Calculated properties

* Fe2Ni2Tl (R-3m, #166): HSE12s near-Fermi-level density of states (DOS, window half-width ≈ 0.2 eV) 0.379 states/eV per atom, spin polarization near EF -37.21 %, max. atomic spin moment ms 3.307 μB
* ZrIrNiSi2 (I-4m2, #119), on the lattice of ZrCoNiSi2: SCAN near-Fermi-level density of states (DOS, window half-width ≈ 0.2 eV) 0.510 states/eV per atom
* PdAuMg (I4mm, #107): LAK near-Fermi-level density of states (DOS, window half-width ≈ 0.2 eV) 0.320 states/eV per atom, mean magnitude of the group velocity on the Fermi surface 8.322 10⁵ m/s
* IrPt (P4/nmm, #129): PBEsol+SOC near-Fermi-level density of states (DOS, window half-width ≈ 0.2 eV) 1.132 states/eV per atom
* BeZn2 (I4/mmm, #139): HSE06 near-Fermi-level density of states (DOS, window half-width ≈ 0.2 eV) 0.213 states/eV per atom
* SrSnC (P4/nmm): PBEsol near-Fermi-level density of states (DOS, window half-width ≈ 0.2 eV) 0.354 states/eV per atom, arithmetic mean of the Voigt and Reuss shear moduli 37.13 GPa, Young's modulus (Voigt–Reuss–Hill average) 90.36 GPa, stiffness matrix element C11 94.03 GPa, stiffness matrix element C12 27.91 GPa, stiffness matrix element C13 26.64 GPa
* ZrTiSi (I4/mmm, #139): PBEsol near-Fermi-level density of states (DOS, window half-width ≈ 0.2 eV) 0.874 states/eV per atom, arithmetic mean of the Voigt and Reuss shear moduli 69.80 GPa, Young's modulus (Voigt–Reuss–Hill average) 179.8 GPa, stiffness matrix element C11 187.8 GPa, stiffness matrix element C12 141.8 GPa, stiffness matrix element C13 78.28 GPa
* Ta5Nb2 (R-3m): PBEsol near-Fermi-level density of states (DOS, window half-width ≈ 0.2 eV) 1.356 states/eV per atom, arithmetic mean of the Voigt and Reuss shear moduli 61.01 GPa, Young's modulus (Voigt–Reuss–Hill average) 166.1 GPa, stiffness matrix element C11 281.4 GPa, stiffness matrix element C12 159.0 GPa, stiffness matrix element C13 160.4 GPa
* Sc2TiN (Immm, #71), on the lattice of Sc2ZrN: r2SCAN near-Fermi-level density of states (DOS, window half-width ≈ 0.2 eV) 0.790 states/eV per atom, mean magnitude of the group velocity on the Fermi surface 2.448 10⁵ m/s
* RuIr3 (Cmmm): HSE06 near-Fermi-level density of states (DOS, window half-width ≈ 0.2 eV) 0.691 states/eV per atom, mean magnitude of the group velocity on the Fermi surface 8.140 10⁵ m/s
* MnCo4Ga3 (R-3m, #166): r2SCAN near-Fermi-level density of states (DOS, window half-width ≈ 0.2 eV) 0.538 states/eV per atom, spin polarization near EF 25.60 %, max. atomic spin moment ms 3.362 μB
* Ti2InC MAX phase, -2.25% uniaxial strain along [0001]: HSE06 near-Fermi-level density of states (DOS, window half-width ≈ 0.2 eV) 0.221 states/eV per atom, strain energy 6.491 meV/atom, stress along the uniaxial loading direction (positive for tension) -6.202 GPa